Calculated properties

* the reaction Si3H8* → SiH3SiH2SiH2* + H* on Si-terminated PtSi(011) (axes b < a < c) precovered with 4.4 PF3 per nm², 1.58 nm² cell: harmonic transition-state theory on RPBE//rev-vdW-DF2 (remark: the layer has a lower arrangement that the search missed; the search may have missed a lower arrangement of the layer; the saddle is mainly another motion than the bond's breaking; the reactant is unbound in this method, so this means little) log10(k1/s⁻¹), forward step, T = 200 °C 2.1, log10(k1/s⁻¹), forward step, T = 300 °C 3.6, log10(k1/s⁻¹), forward step, T = 400 °C 4.7
* wurtzite aluminum nitride (space group P6₃mc), Zr–vacancy defect pair (Zr_{Al}–V_{Al}), charge +1, spin 3/2, about Cs symmetry, nucleus: N with 2 Al at 1.84 to 1.85 Å and 1 Zr at 1.96 Å, 3.27 Å from the atom with the most spin: PBEsol on HSE06 geometries (remark: the ground state is unsure; the sign means little, as η is near 1) ¹⁴N NQCC -1.81 MHz